DFT-LDA gives ScCuPtSn (F-43m) an E$_{f}$ of -0.72 eV atom⁻¹.